Calculated properties

Formula, Symmetry, Functional, Formation enthalpy [eV atom⁻¹]
CsBiO3, "R-3, #148", r²SCAN, -1.24